DFT results

ωB97X-D3(BJ) predicts that gaseous YBr3⁻ (doublet, anion of: yttrium tribromide) has a harmonic wavenumber (mode 1 of 6 in ascending order) of 32 cm-1, a harmonic wavenumber (mode 2 of 6 in ascending order) of 44 cm-1, a harmonic wavenumber (mode 3 of 6 in ascending order) of 47 cm-1, a harmonic wavenumber (mode 4 of 6 in ascending order) of 185 cm-1, a harmonic wavenumber (mode 5 of 6 in ascending order) of 252 cm-1 and a harmonic wavenumber (mode 6 of 6 in ascending order) of 253 cm-1.